{"formula": "monoclinic zirconia", "case": "Cl_{O}–Si_{Zr} center", "xc": "HSE06", "remark": "the host may rearrange around Cl_O–Si_Zr(+3)", "metastable ε(+4/+3) − E_v [eV]": 0.23}
{"formula": "rhombohedral LaAlO3", "sg": "R-3c", "case": "Hf on Al's site next to Hf on Al's site", "xc": "HSE06", "remark": "the host may rearrange around Hf_Al–Hf_Al(0)", "metastable ε(+1/0) − E_v [eV]": 4.59, "metastable E_c − ε(+1/0) [eV]": 0.87}